Ni4CoFeS8 [F-43m] was studied in r2SCAN, where its interband ε2 (3 eV) equals 9.7 and its interband ε2 (5 eV) equals 2.7.
Within r2SCAN+rVV10, SrCaAg2Bi2 [P-3m1] is found to have an interband ε2 (0.5 eV) of 5.5, an interband ε2 (0.75 eV) of 5.4, an interband ε2 (1 eV) of 6.2, an interband ε2 (1.25 eV) of 6.9, an interband ε2 (1.5 eV) of 7.2 and an interband ε2 (2 eV) of 19.
Within r2SCAN, CuAuO2 [I4122] is found to have an interband ε2 (0.5 eV) of 13, an interband ε2 (0.75 eV) of 21, an interband ε2 (1 eV) of 9.7, an interband ε2 (1.25 eV) of 6.5, an interband ε2 (1.5 eV) of 6.8 and an interband ε2 (2 eV) of 1.7.
SrCdGa3 [I-4m2] was studied in r2SCAN, where its interband ε2 (3 eV) equals 17 and its interband ε2 (5 eV) equals 4.9.